## monoclinic ordered Sb2Se0.5Te2.5 (No. 10), freestanding sheet, 2 monolayers
rev-vdW-DF2 results
VBM depth below vacuum: 5.01 eV